DFT results

Within r2SCAN, La2Ag2O2SeS (P4mm) is found to have an average self-force constant of Ag of 46 N/m, an average self-force constant of La of 173 N/m, an average self-force constant of O of 135 N/m, an average self-force constant of Se of 80 N/m and an average self-force constant of S of 73 N/m. Electrons in Ca2Pd2Ge (Fdd2) was studied in HSE06 + SOC, where its S (600 K, doping 1e+18 cm⁻³) equals -15 uV/K, its S (600 K, doping 1e+19 cm⁻³) equals -16 uV/K, its S (600 K, doping 1e+20 cm⁻³) equals -26 uV/K and its S (600 K, doping 1e+21 cm⁻³) equals -64 uV/K. Within r2SCAN+U, the titanium vanadium oxide TiVO<sub>4</sub> (Cm) (at T = 300 K) is found to have a force from third-order IFCs as % of that from second-order IFCs at classical thermal displacements of 14, a four-phonon percentage of the total scattering rate of heat-carrying phonons of 6 and a coherence contribution to lattice thermal conductivity in percent of 3. Within HSE06 + SOC, Ge7Si9 (P1) is found to have an intrinsic conductivity per unit relaxation time (σ/τ) along the best-conducting principal axis at T = 600 K of 0.00058 ×10¹⁸ per Ω m s, an intrinsic conductivity per unit relaxation time (σ/τ) along the best-conducting principal axis at T = 900 K of 0.029 ×10¹⁸ per Ω m s, an undoped electrical conductivity over relaxation time along the second principal axis at 600 K of 0.00058 ×10¹⁸ per Ω m s, an undoped electrical conductivity over relaxation time along the second principal axis at 900 K of 0.028 ×10¹⁸ per Ω m s, a σ<sub>3</sub>/τ (undoped, 600 K) of 0.00051 ×10¹⁸ per Ω m s and a σ<sub>3</sub>/τ (undoped, 900 K) of 0.026 ×10¹⁸ per Ω m s.